Calculated properties

When an isolated sheet of GeBi$_{2}$Te$_{4}$ (uniaxial ε = +2% along the shortest lattice translation) is calculated with PW91, the ionization potential is 5.21 eV.